At the BEEF-vdW level, a neutral vacancy on the Ga sublattice in intermetallic VNi₂Ga (P6₃/mmc) (supercell size: 32 atoms, reference: pure elements) (remark: doubtful: it includes the strain energy of another functional's geometry) shows a formation energy of 2.11 eV.